{"formula": "Y4H11F", "sg": "Cm", "xc": "PET-MAD-S 1.6 (machine-learned potential)", "bulk modulus [GPa]": 78}
{"formula": "LaAuCuGa2", "sg": "P4/nmm", "xc": "DFT-r2SCAN", "formation enthalpy [eV atom⁻¹]": -0.62}
{"formula": "Rh7Co", "sg": "I4/mmm", "xc": "DFT-r2SCAN", "formation enthalpy [eV atom⁻¹]": 0.01}
{"formula": "Lu4FeZn3", "sg": "P4/mmm", "xc": "DFT-HSE06", "volume [Å3/atom]": 20.5}
{"formula": "Mo3Al4", "sg": "I4/mmm", "xc": "PET-OMat-S (machine-learned potential)", "remark": "without LO-TO splitting", "highest Γ-point phonon frequency [1/cm]": 340}
{"formula": "Fe2AuNi4", "sg": "Imm2", "xc": "PET-OMat-S (machine-learned potential)", "bulk modulus [GPa]": 86}
{"formula": "LaMnSbO6", "sg": "P312", "case": "+2% biaxial strain parallel to (0001)", "xc": "DFT-HSE06", "maximum spin magnetic moment on a single atom [μ_B]": 2.801}
{"formula": "Tl2O", "case": "2D slab", "xc": "DFT-HSE06", "ionization energy [eV]": 5.18}
{"formula": "Pd4In3Sn3", "sg": "P2/c", "xc": "DFT-r2SCAN", "unit-cell parameter a [angstrom]": 5.573, "unit-cell edge length b [angstrom]": 9.198, "lattice parameter c [angstrom]": 8.009, "density [g/cc]": 9.111, "⟨dNN⟩ [angstrom]": 2.744, "β (conventional cell) [degrees]": 90.29}
{"formula": "Sr2ZnSb2", "sg": "Cmc2_1", "xc": "DFT-r2SCAN", "volume [Å3/atom]": 32.4}
{"formula": "wolframite InTaO4", "sg": "P2/c", "case": "-2% biaxial strain parallel to (010)", "xc": "DD-RSH-CAM", "lowest photon energy hν with α ≥ 10 μm⁻¹ [eV]": 6.872, "reflectivity at 589 nm [%]": 10.80, "refractive index n (λ = 589 nm)": 1.979, "optical constant k at λ = 589 nm": 0.000, "refractive index n (λ = 193 nm)": 2.494, "optical constant k at λ = 193 nm": 0.000}
{"formula": "Mg3Zn3S2Se4", "sg": "P3m1", "xc": "PET-MAD-S 1.6 (machine-learned potential)", "volume [Å3/atom]": 23.3}
{"formula": "C6H4IN3", "sg": "Fdd2", "xc": "r²SCAN+D3(BJ)", "electron effective mass m* [m_0]": 1.64}
{"formula": "InGeP", "sg": "P3m1", "case": "-0.75% biaxial strain parallel to (0001)", "xc": "SG4", "E_strain [meV per atom]": 1.317, "avg. in-plane stress (+ = tension) [GPa]": -1.077}
{"formula": "MnTeS2", "sg": "R-3m", "case": "+1% biaxial strain parallel to (0001)", "xc": "DFT-r2SCAN", "total magnetic moment per atom [μB per atom]": 1.07}
{"formula": "Cs2GeCl2At2", "sg": "I4/mmm", "xc": "DFT-r2SCAN", "elastic stiffness coefficient c13 [GPa]": 4.79, "elastic stiffness coefficient c33 [GPa]": 26.47, "elastic stiffness coefficient c44 [GPa]": 2.22, "νH": 0.317}
{"formula": "TaMnIr6", "sg": "P4/mmm", "case": "120° spiral magnetic order", "xc": "DFT (LDA)", "remark": "doubtful", "E − E(FM start) [meV per Mn atom]": 60.12}
{"formula": "Pd10InHgSe2", "sg": "I4/mmm", "case": "-2% biaxial strain parallel to (001)", "xc": "DFT-PBEsol", "density of states within about 0.4 eV of the Fermi energy [states/eV per atom]": 0.350, "E_strain [meV per atom]": 5.818, "avg. in-plane stress (+ = tension) [GPa]": -3.163}
{"formula": "TaNbMn", "sg": "Imma", "xc": "DFT-PBEsol", "formation enthalpy [eV atom⁻¹]": -0.02}
{"formula": "LaNiRuSn2", "sg": "P4/nmm", "xc": "vdW-DF", "density of states within about 0.2 eV of the Fermi energy [states/eV per atom]": 0.585}
{"formula": "C7H11NO4", "sg": "P21", "case": "at 2 GPa", "xc": "r²SCAN+D3(BJ)", "remark": "without LO-TO splitting", "highest Γ-point phonon frequency [1/cm]": 3620}
{"formula": "CsHgZnSe2", "sg": "Cmme", "xc": "MACE-MPA-0 (machine-learned potential)", "remark": "without LO-TO splitting", "highest Γ-point phonon frequency [1/cm]": 190}
{"formula": "CsNbCl6", "sg": "F-43m", "xc": "PET-OMat-S (machine-learned potential)", "lowest zone-center optical phonon frequency (negative if imaginary) [1/cm]": 26.40}
{"formula": "CaIn2GeCl6", "sg": "R3", "xc": "PET-OMAD-S (machine-learned potential)", "volume [Å3/atom]": 28.3}
{"formula": "Nb3Ru4In", "sg": "R-3m", "xc": "rMS-RPBEl", "density of states within about 0.2 eV of the Fermi energy [states/eV per atom]": 1.034}
{"formula": "Hf2V3Rh", "sg": "R-3m", "xc": "DFT-r2SCAN", "unit-cell parameter a [angstrom]": 5.132, "lattice parameter c [angstrom]": 12.71, "density [g/cc]": 10.52, "⟨dNN⟩ [angstrom]": 2.717}
{"formula": "AuS2Cl", "sg": "C222_1", "case": "+0.5% [100] uniaxial strain", "xc": "DD-r²SCANH", "calculated smallest direct gap [eV]": 2.049, "median energy of optical transitions [eV]": 3.561}
{"formula": "Hf5Hg4Al", "sg": "P4/mmm", "xc": "MS-B86bl", "formation enthalpy [eV atom⁻¹]": -0.23}
{"formula": "Ti4MoCu3", "sg": "P4/mmm", "case": "-0.8% [100] uniaxial strain", "xc": "EAM (force field)", "E_strain [meV per atom]": 0.199, "uniaxial stress σ (positive in tension) [GPa]": -0.531}
{"formula": "Pb2SnO4", "sg": "I4/mmm", "xc": "mBEEF", "volume [Å3/atom]": 15.3}
{"formula": "Cd3Dy", "sg": "I4/mmm", "case": "-2.4% [110] uniaxial strain", "xc": "DFT-PBEsol", "unit-cell parameter a [angstrom]": 4.981, "lattice parameter c [angstrom]": 7.117, "density [g/cc]": 9.404, "⟨dNN⟩ [angstrom]": 3.061, "smallest first-neighbour distance of dysprosium [angstrom]": 3.061, "longest Dy bond length in the first coordination shell [angstrom]": 3.061}
{"formula": "Pt5Au3", "sg": "R-3m", "xc": "SevenNet-0 (machine-learned potential)", "bulk modulus [GPa]": 199}